Computed values

With RPBE, we obtain for Hf2NiAl3 [R-3m] a difference in energy of adsorption (C minus O) at the GGA-RPBE level of 3.92 eV.

With RPBE, we obtain for B20 CoSi [P213] (remark: +2.85 eV on another face) a difference in energy of adsorption (C minus O) at the GGA-RPBE level of 3.06 eV.